DFT results

the reaction CH2C(O)O* → CHC(O)O* + H* on Ru(10-11) / RPBE//rev-vdW-DF2 (remark: not checked against measurements) / reaction energy (each species adsorbed separately): -0.09 eV